Calculated properties

Q: What does LAK ΔSCF on r2SCAN geometries give for an In atom (with a share of the trapped electrons; neighbours O at 2.14, 2.24, 2.25 and 2.48 Å; nearest metal In at 2.86 Å; 1.78 Å from the defect) at an O vacancy holding one H (charge -1; as H on metal; the missing O was bonded to 2 In and 1 Ga; nearest metals In at 1.8 Å, Ga at 2.1 Å, In at 2.4 Å, In at 3.5 Å and Ga at 3.5 Å) in amorphous InGaZnO4 (cooled at 270 K/ps) (remark: not checked against measurements; a learned potential made the glass; it may ionize in a larger cell; metals trap two of the electrons, and in HSE06 such forms are almost never as stable as charge +1; without the cell's charged background, about 0.2 eV higher per unit of positive charge)?
A: The In 3d core-level binding energy shift relative to the In average in the defect-free film is -0.63 eV.